Calculated properties

We ran r2SCAN+U on Mn7O8 (space group Fm-3m) and found that its density ρ is 5.01 g/cm^3 and its ΔE vs. competing phases is 41 meV per atom.

We ran PBE on Nd5As2Te (space group I4/mcm) and found that its density ρ is 7.36 g/cm^3, its ΔE vs. competing phases is 64 meV per atom and its total density of states (TDOS) at EF is 1.09 per eV per atom.

When EuBr₂ (space group #62) is calculated with r2SCAN+rVV10, the density ρ is 5.95 g/cm^3, the ΔE vs. competing phases is -244 meV per atom and the cohesive energy Ec is 4.11 eV per atom. In experiments on EuBr2 (P4/n), the density is 5.44 g/cm³.

We ran r2SCAN on RbPaS₃ (space group #140) and found that its density ρ is 4.73 g/cm^3 and its cohesive energy Ec is 5.02 eV per atom.

When LaPtAs (space group P63/mmc) is calculated with r2SCAN+rVV10, the density ρ is 10.18 g/cm^3, the ΔE vs. competing phases is -64 meV per atom, the cohesive energy Ec is 5.94 eV per atom and the total density of states (TDOS) at EF is 0.21 per eV per atom.

We ran r2SCAN on Cs₂AuSn (space group #121) (non-spin-polarized) and found that its density ρ is 4.62 g/cm^3 and its cohesive energy Ec is 2.35 eV per atom.

We ran r2SCAN+rVV10 on Rb2PdSe6 (space group P42/m) and found that its density ρ is 4.76 g/cm^3, its ΔE vs. competing phases is 38 meV per atom and its cohesive energy Ec is 3.09 eV per atom.

When Sr₂LuSi₆ (space group #141) is calculated with r2SCAN, the density ρ is 4.50 g/cm^3, the ΔE vs. competing phases is 72 meV per atom, the cohesive energy Ec is 4.39 eV per atom and the total density of states (TDOS) at EF is 0.22 per eV per atom.

We ran PBE on Sc₂MgAl₂Si₂ (space group #12) and found that its density ρ is 2.96 g/cm^3, its cohesive energy Ec is 4.16 eV per atom and its total density of states (TDOS) at EF is 0.37 per eV per atom.

We ran r2SCAN on LuNiGe₂ (space group #71) and found that its density ρ is 9.35 g/cm^3, its ΔE vs. competing phases is -22 meV per atom, its cohesive energy Ec is 4.85 eV per atom and its total density of states (TDOS) at EF is 0.34 per eV per atom.

When LaYCrN4 (space group Cmcm) is calculated with r2SCAN, the density ρ is 5.48 g/cm^3, the ΔE vs. competing phases is 62 meV per atom and the cohesive energy Ec is 5.69 eV per atom.

When NiAs-type RhTe is calculated with r2SCAN+D4, the density ρ is 9.69 g/cm^3 and the total density of states (TDOS) at EF is 0.57 per eV per atom.